{"compound": "Hf5Co2Pt", "space_group": "I4/mcm", "method": "r2SCAN", "interband ε2 (0.5 eV)": 75, "interband ε2 (0.75 eV)": 51, "interband ε2 (1 eV)": 42, "interband ε2 (1.25 eV)": 37, "interband ε2 (1.5 eV)": 31, "interband ε2 (2 eV)": 24}